- Sc6IrAl5 (Cmmm): DFT (r2SCAN) elastic constant (C11) 190 GPa, elastic constant (C12) 1.4 GPa, elastic constant (C13) 85.3 GPa, elastic constant (C22) 192 GPa, elastic constant (C23) 77.5 GPa, elastic constant (C33) 120 GPa
- L21 Fe2SiZr: DFT (r2SCAN) volume 12.8 Å³ per atom
- FeSnIrO6 (iron tin iridium oxide) (P-31c): r²SCAN+U states at Fermi level with spin-orbit coupling 0.15 per eV per atom
- Br3H4MnN (P63): hybrid DFT (HSE06) theoretical least direct gap 4.70 eV
- TlAgCaF6 (P42nm): DFT (r2SCAN) energy above hull 49 meV/atom, cohesive energy 3.90 eV/atom, density 5.23 g/cm³, formation energy with spin-orbit coupling -2.514 eV/atom
- Mg2WMoO6 (P1): r²SCAN+U hole mass (at 4° from [10−1]) 1.7 m_e, hole mass (at 11° from the normal to the ac plane) 15 m_e, hole mass (at 10° from [101]) 40 m_e
- Cs3Bi2F9 (cesium bismuth fluoride) (P321): r²SCAN shifted to the HSE06 gap+SOC onset of direct absorption at 1 per μm 4.73 eV, theoretical onset above band gap 0.04 eV, onset of direct absorption at 10 per μm 5.25 eV, direct absorption at 589 nm 0.00 per μm, efficiency of an ideal solar cell 0.5 μm thick by direct absorption 0.0 %
- Rb2Th(BO3)2 (R-3m): DFT (r2SCAN) field gradient Vzz (O) -5.73 ×10²¹ V/m², field gradient's asymmetry (O) 0.79, quadrupole coupling size (O) 3.55 MHz, highest NQR line (O) 0.971 MHz
- YMgRh4Sb2 (yttrium magnesium rhodium antimonide) (R-3m): DFT (r2SCAN) electrons per atom (filled shells, Sb 5p) 3.4, band centre from the Fermi level (filled shells, Sb 5p) -4.64 eV
- Zr4NbZn3 intermetallic (P4/mmm): DFT (r2SCAN) (remark: metallic, and in good metals electrons carry most of the heat) electronic thermal conductivity by Wiedemann Franz at 300 K (PBEsol) 14 W/(m K), bulk over shear modulus 3.16, longitudinal sound speed 4.72 km/s, transverse sound speed 2.23 km/s, mean sound speed 2.51 km/s, Debye temperature 280 K, minimum lattice thermal conductivity 0.72 W/(m K)
- Ca4AgIn12 intermetallic (Im-3m): DFT (r2SCAN) reflectance (450 nm) 72 %, reflectance (550 nm) 77 %, reflectance (633 nm) 79 %, reflectance (650 nm) 79 %
- Y3Pd2Ag3 intermetallic (P-62m): DFT (r2SCAN) bulk modulus 82 GPa
- IrNSiSr (P4/nmm): DFT (r2SCAN) interband ε2 (3 eV) 7.0, interband ε2 (5 eV) 5.0
- Ta4Nb3Ni6 intermetallic (R-3m): DFT (r2SCAN) width of hyperbolic range 0.00 eV, mean interband ε2 from 800 to 2500 nm 68
- CaAlAs (calcium aluminum arsenide) (Cmcm): DFT (r2SCAN) plasma frequency 0.99 eV, rms Fermi velocity 3.90 ×10⁵ m/s, resistivity times mean free path 213 ×10⁻¹⁶ Ω m², lowest plasma frequency 0.62 eV, highest plasma frequency 1.44 eV, resistivity times mean free path along best axis 106 ×10⁻¹⁶ Ω m²
- CaMo2O11Se2 (P-1): r²SCAN+rVV10 mean Bader charge (Ca) 1.68 e, mean Bader charge (Mo) 2.80 e, mean Bader charge (Se) 2.12 e, mean Bader charge (O) -1.05 e